crystal	symmetry	case	method	remark	surface energy σ [J/m2]
SnTcO4	I41md	(211) surface	r²SCAN	may be polar	1.65